{"compound": "tetragonal InNi4Ca2Si3", "space_group": "P-4m2", "system": "neutral Si on the Ni site (site 3 of 3), 30-atom host supercell", "method": "PBEsol", "density of states within about 0.4 eV of the Fermi level [states/eV per atom]": 0.528}
{"compound": "orthorhombic Ir4ScLa2Sb3", "space_group": "C222", "system": "substitutional Ag impurity at the Ir site (site 1 of 3), 1/12 substitution", "method": "PBEsol", "density of states within about 0.4 eV of the Fermi level [states/eV per atom]": 0.616}
{"compound": "rhombohedral Al2Au4ScMg", "space_group": "R-3m", "method": "HSE06", "density of states within about 0.4 eV of the Fermi level [states/eV per atom]": 0.327}
{"compound": "orthorhombic CuPb2O3", "space_group": "Immm", "method": "PBEsol", "density of states within about 0.4 eV of the Fermi level [states/eV per atom]": 0.176}